H-covered AlN(0001), reaction InCH3(g) + H* → InH(CH3)* (insertion in a surface bond) at a surface Al atom, H on three top atoms in four, 1.00 nm² cell by transition-state theory on ωB97M-V//r2SCAN+rVV10 (remark: not checked against measurements; a lower path may exist) -> log10 of the reaction rate per free site in s⁻¹ from the gas at 1 Torr and 1350 °C 4.3, log10 of the reaction rate per free site in s⁻¹ from the gas at 1 Torr and 1600 °C 4.1, log10(k/s⁻¹) from the adsorbed state at 1100 °C 6.2, log10(k/s⁻¹) from the adsorbed state at 1350 °C 7.2, log10(k/s⁻¹) from the adsorbed state at 1600 °C 8.0
(101)-oriented alpha-cristobalite SiO2 with a silanol number of 4.9 OH/nm2 (all single silanols), reaction O-SiHCl(OH)* + H2O → O-SiH(OH)2* + HCl (co-reactant's ligand exchange; following O-H* + SiHCl3 → O-SiHCl2* + HCl and then O-SiHCl2* + H2O → O-SiHCl(OH)* + HCl; the grafted Si is bonded to one O of the surface), 1.63 nm² cell by transition-state theory on HSE06-D3(BJ)//r2SCAN+rVV10 with a CCSD(T) cluster correction (remark: r2SCAN+rVV10 missed its lab check on barriers; a higher saddle may lie on the way; this method's largest rise lies between other states) -> log10 of the reaction rate per free site (s⁻¹) from the gas phase at 1 Torr and 100 °C -4.9, log10 of the reaction rate per free site (s⁻¹) from the gas phase at 1 Torr and 200 °C -3.6, log10 of the reaction rate per free site (s⁻¹) from the gas phase at 1 Torr and 300 °C -2.8, log10 of the reaction rate per free site (s⁻¹) from the gas phase at 1 Torr and 400 °C -2.2, log10(k/s⁻¹) from the adsorbed state at 100 °C -3.1, log10(k/s⁻¹) from the adsorbed state at 200 °C 0.0
dimerized Ge(100)-(2×1) with one terminal Ge-H bond per dimer atom, etch step (*Ge)2Ge(OH)2 + HF(g) → (*Ge)GeF(OH)2 + *GeH (HF breaking the Ge-Ge back bond; once the site has reacted with 1 H2O), 1.28 nm² cell by transition-state theory on rev-vdW-DF2//r2SCAN+rVV10 (remark: r2SCAN+rVV10 missed its lab check on barriers) -> log10 of the reaction rate per free site in s⁻¹ from the gas phase at 1 Torr and 25 °C -17.2, log10 of the reaction rate per free site in s⁻¹ from the gas phase at 1 Torr and 250 °C -8.6, log10 of the reaction rate per free site in s⁻¹ from the gas phase at 1 Torr and 600 °C -3.9, log10(k/s⁻¹) for barrier crossing from the adsorbed state at 25 °C -15.2, log10(k/s⁻¹) for barrier crossing from the adsorbed state at 250 °C -3.0, log10(k/s⁻¹) for barrier crossing from the adsorbed state at 600 °C 3.6
(0001) surface of β-Si3N4 with 6.0 NH2 nm⁻² and 6.0 NH nm⁻², etch step (*N)HfF3 + HCl(g) → *NH + HfClF3(g) (HCl breaking the last Hf-N back bond; once the site has reacted with 2 HF; Hf in place of the reacting Si atom; the site also has a dative bond to *NH2), 1.50 nm² cell by transition-state theory on ωB97M-V//r2SCAN+rVV10 (remark: r2SCAN+rVV10 missed its lab check on barriers; a higher saddle may lie on the way) -> log10 of the reaction rate per free site (s⁻¹) from the gas at 1 Torr and 250 °C -6.3, log10 of the reaction rate per free site (s⁻¹) from the gas at 1 Torr and 600 °C -3.0, log10(k/s⁻¹) from the adsorbed state at 25 °C -16.3, log10(k/s⁻¹) from the adsorbed state at 250 °C -3.9, log10(k/s⁻¹) from the adsorbed state at 600 °C 2.8
F/Si(110) at a coverage of one F on every top-layer Si atom, etch step Cl2(g) → Cl (on a further Si and its neighbour Si) + Cl (on the site's own Si), with the surface's Si-Si parted (the first reaction of Cl2 near the Si-Si chain bond of (*Si)(*SiF)2SiF), 1.25 nm² cell by transition-state theory on r2SCAN+rVV10 (remark: this method missed its lab check on barriers; a higher saddle may lie on the way; another bond may react more easily) -> log10 of the reaction rate per free site in s⁻¹ from the gas phase at 1 Torr and 25 °C -5.7, log10 of the reaction rate per free site in s⁻¹ from the gas phase at 1 Torr and 250 °C -2.3, log10 of the reaction rate per free site in s⁻¹ from the gas phase at 1 Torr and 600 °C -0.4, log10(k/s⁻¹) for barrier crossing from the adsorbed state at 25 °C -0.1, log10(k/s⁻¹) for barrier crossing from the adsorbed state at 250 °C 4.9, log10(k/s⁻¹) for barrier crossing from the adsorbed state at 600 °C 7.5
bare (0001) surface of α-Al2O3, etch step SF6(g) → 3 F (each on 1 Al) + SF3 (near the surface, with no covalent bond to it), where the SF3 is held as a cation (SF6 breaking its S-F bond), 1.37 nm² cell by transition-state theory on HSE06-D3(BJ)//r2SCAN+rVV10 (remark: not checked against measurements; a spin crossing wasn't calculated; the saddle may be that of another motion) -> log10 of the reaction rate per free site (s⁻¹) from the gas at 1 Torr and 25 °C -16.2, log10 of the reaction rate per free site (s⁻¹) from the gas at 1 Torr and 250 °C -7.5, log10 of the reaction rate per free site (s⁻¹) from the gas at 1 Torr and 600 °C -2.6, log10(k/s⁻¹) from the adsorbed state at 25 °C -11.7, log10(k/s⁻¹) from the adsorbed state at 250 °C -0.5, log10(k/s⁻¹) from the adsorbed state at 600 °C 5.6
Si0.5Ge0.5(100)-(2×1), with one H on each dimer atom, etch step Cl2(g) → Cl (on the site's neighbour Ge) + Cl (on the site's own Si), with the surface's Si-Ge parted (the first reaction of Cl2 near the Si-Si back bond of (*Ge)(*GeH)(*Si)SiH), at a site with one Si that starts bonded to H at 1.49, Si at 2.36, Ge at 2.40 and Ge at 2.45 Å, 1.22 nm² cell by transition-state theory on r2SCAN+rVV10 (remark: this method missed its lab check on barriers; another bond may react more easily; one random arrangement of the alloy) -> log10 of the reaction rate per free site in s⁻¹ from the gas phase at 1 Torr and 25 °C 1.4, log10 of the reaction rate per free site in s⁻¹ from the gas phase at 1 Torr and 250 °C 2.1, log10 of the reaction rate per free site in s⁻¹ from the gas phase at 1 Torr and 600 °C 2.6, log10(k/s⁻¹) for barrier crossing from the adsorbed state at 25 °C 6.9, log10(k/s⁻¹) for barrier crossing from the adsorbed state at 250 °C 9.3, log10(k/s⁻¹) for barrier crossing from the adsorbed state at 600 °C 10.6
clean (110) face of GaAs, reaction H2O(g) → OH* + H* (dissociative adsorption; OH goes to the Ga atom and H to the As atom) at two top atoms that face each other across a trough (bare Ga and bare As), 1.35 nm² cell by transition-state theory on HSE06-D3(BJ)//r2SCAN+rVV10 (remark: r2SCAN+rVV10 missed its lab check on barriers) -> log10 of the reaction rate per free site in s⁻¹ from the gas at 1 Torr and 400 °C 1.9, log10 of the reaction rate per free site in s⁻¹ from the gas at 1 Torr and 550 °C 2.0, log10 of the reaction rate per free site in s⁻¹ from the gas at 1 Torr and 700 °C 2.1, log10(k/s⁻¹) from the adsorbed state at 400 °C 6.1, log10(k/s⁻¹) from the adsorbed state at 550 °C 7.3, log10(k/s⁻¹) from the adsorbed state at 700 °C 8.2